{"compound": "La2Y2O", "space_group": "P4/mmm", "method": "r2SCAN+rVV10", "incompressibility [GPa]": 56}
{"compound": "MgAgIn14", "space_group": "P4/mmm", "method": "DFT (r2SCAN)", "incompressibility [GPa]": 45}
{"compound": "beta-Li3PO4", "space_group": "Pmn21", "method": "DFT (r2SCAN)", "incompressibility [GPa]": 77}
{"compound": "Ra2Mn2Sb2O", "space_group": "P63/mmc", "method": "r2SCAN+rVV10", "incompressibility [GPa]": 47}
{"compound": "ZnInAsTe", "space_group": "R3m", "method": "r2SCAN+rVV10", "incompressibility [GPa]": 56}
{"compound": "LaNiSi2", "space_group": "Cmcm", "method": "DFT (PBEsol)", "incompressibility [GPa]": 120}
{"compound": "Sc2TeI2", "space_group": "R-3m", "method": "r2SCAN+rVV10", "incompressibility [GPa]": 27}
{"compound": "Mn3Ga2Al2", "space_group": "C2/m", "method": "DFT (r2SCAN)", "incompressibility [GPa]": 99}
{"compound": "Zr2Mo2C3", "space_group": "R-3m", "method": "DFT (r2SCAN)", "incompressibility [GPa]": 251}
{"compound": "Fe8Co", "space_group": "R-3", "method": "DFT (r2SCAN)", "incompressibility [GPa]": 180}
{"compound": "YWN3", "space_group": "C2/c", "method": "DFT (r2SCAN)", "incompressibility [GPa]": 72}
{"compound": "Cu4HfTe4", "space_group": "I-42m", "method": "DFT (r2SCAN)", "incompressibility [GPa]": 55}
{"compound": "Sc5Sb4S", "space_group": "I4/m", "method": "r2SCAN+rVV10", "incompressibility [GPa]": 77}
{"compound": "Sc4SiTe3", "space_group": "P63/mmc", "method": "r2SCAN+rVV10", "incompressibility [GPa]": 72}
{"compound": "Al2TeSe2", "space_group": "Cc", "method": "r2SCAN+rVV10", "incompressibility [GPa]": 35}
{"compound": "CrAlB", "space_group": "Cmcm", "method": "DFT (r2SCAN)", "incompressibility [GPa]": 206}
{"compound": "MgAlBO4", "space_group": "Pnma", "method": "r2SCAN+rVV10", "incompressibility [GPa]": 184}
{"compound": "Sr3Cr2O7", "space_group": "I4/mmm", "method": "r2SCAN+U", "incompressibility [GPa]": 150}
{"compound": "Cd5OS4", "space_group": "I-4", "method": "r2SCAN+rVV10", "incompressibility [GPa]": 70}
{"compound": "Pd2SnAs", "space_group": "P2_1/c", "method": "DFT (r2SCAN)", "incompressibility [GPa]": 114}
{"compound": "PbPtTe", "space_group": "P2_13", "method": "r2SCAN+rVV10", "incompressibility [GPa]": 97}
{"compound": "Sc3SbS2", "space_group": "C2/c", "method": "DFT (r2SCAN)", "incompressibility [GPa]": 87}
{"compound": "GaGeO3", "space_group": "C2/c", "method": "DFT (r2SCAN)", "incompressibility [GPa]": 114}
{"compound": "TiV3O9", "space_group": "Cc", "method": "r2SCAN+U", "incompressibility [GPa]": 41}
{"compound": "Cu4TiSe4", "space_group": "I-42m", "method": "r2SCAN+rVV10", "incompressibility [GPa]": 74}
{"compound": "Hg2Cd2ZnSe5", "space_group": "I-4m2", "method": "r2SCAN+rVV10", "incompressibility [GPa]": 55}
{"compound": "Na3CoO3", "space_group": "P-1", "method": "DFT (r2SCAN)", "incompressibility [GPa]": 56}
{"compound": "cubic Laves phase NpIr2", "method": "DFT (r2SCAN)", "incompressibility [GPa]": 211}
{"compound": "Ac2Hg2Sn3", "space_group": "C2/m", "method": "DFT (r2SCAN)", "incompressibility [GPa]": 56}
{"compound": "YNi2Ga5", "space_group": "Immm", "method": "DFT (PBEsol)", "incompressibility [GPa]": 109}
{"compound": "Y3SbSe2", "space_group": "Immm", "method": "DFT (r2SCAN)", "incompressibility [GPa]": 75}
{"compound": "Y4Bi3Te", "space_group": "I4/mmm", "method": "r2SCAN+rVV10", "incompressibility [GPa]": 63}